First-principles data

compound & space group & case & method & remark & result \\
\hline
the aqueous cleavage of the Si-O bond of Si(OH)2F-OSi(OH)3 (a cluster model of SiO2) by H3PO4 & - & no further explicit waters, etchant at 1 mol/L, associative path & PBE0-D3(BJ)/SMD//B3LYP-D4 & this method missed its lab check & relative Gibbs energy of the pre-reactive complex (25 °C, separated reactants as zero) -5.6 kJ/mol; relative Gibbs energy of TS1 (Si-O formation, 25 °C, separated reactants taken as zero) 26.1 kJ/mol; Gibbs free energy at 25 °C of adduct intermediate Int1 referenced to the infinitely separated reactants 18.8 kJ/mol; G(TS2) − G(separated reactants) for H transfer at 25 °C 56.0 kJ/mol; ΔG(IM2) relative to isolated reactants (adduct, T = 25 °C) 53.5 kJ/mol; free energy of the third transition state (Si-O bond breaking) with respect to the isolated reactants at 25 °C 56.2 kJ/mol \\
gas-phase ion-pair formation e⁻ + BMe2(hfac) → BMe(hfac)⁺ + CH3⁻ + e⁻ & - & hfac: hexafluoroacetylacetonato & ωB97M-V//ωB97X-D3(BJ) & not checked against measurements & thermochemical threshold E_th(0 K) 9.20 eV \\
monoclinic InGaZnO₄ & P2/m & point defect Co_Ga, Ga and Zn ordered in rows, charge -1, spin 3/2, about Cs symmetry, nucleus: O with 1 Ga at 1.85 Å, 2 Zn at 1.96 Å and 1 Co at 2.26 Å, 2.26 Å from the atom with the most spin & HSE06 & - & ¹⁷O A_iso -8.77 MHz; uniaxial hyperfine constant b of the oxygen-17 nucleus (A∥ = a + 2b) -2.56 MHz; ¹⁷O C_Q 3.54 MHz; EFG asymmetry (V_xx − V_yy)/V_zz 0.71; N↑ − N↓ in the atom's Voronoi cell 0.030 electrons; N_s↑ − N_s↓ in the atom's PAW sphere 0.003 electrons \\
the gas-phase protolysis BBr3 + (CH3)3CNH2 → BBr2NHC(CH3)3 + HBr & - & - & ωB97X-D3(BJ) & - & length of the first reactant's boron–bromine bond undergoing reaction 1.89 Å; Mayer bond index for the B-Br bond that reacts in the first reactant 1.38; first reactant's Hirshfeld charge on boron 0.09 e; reacting H-N bond distance in reactant 2 1.02 Å; MBO(H–N) for the reacting bond in the second reactant 0.99 \\